DFT results

1. Rh₃Sn₂B (P6/mmm, hexagonal), (101̄0) facet: PBEsol surface energy 1.53 J/m²